Calculated properties

transition-state theory on r2SCAN+rVV10 gives the reaction Hf(OtBu)4 → C16H35HfO4* + H* (by C-H scission; Hf(OtBu)4 = tetrakis(tert-butoxo)hafnium) at a full inhibitor layer of pyridine (bound by pyridine → C5H4N* + ½ H2; 4.7 per nm²), less one molecule per cell, on Cu(111) (clean surface) (1.48 nm² supercell, gas pressure 10 Pa) (remark: not checked against measurements; with estimated vibrations) a Arrhenius activation energy of the reaction from the adsorbed state (250 °C) of 1.52 eV, a log10 of the prefactor of the reaction from the adsorbed state in s⁻¹ (250 °C) of 11.6, a log10 of the rate constant of the reaction from the adsorbed state in s⁻¹ (250 °C) of -3.1, a log10 of the reverse rate constant in s⁻¹ (250 °C) of 9.3 and a log10 of the reaction probability per collision (250 °C) of -15.7.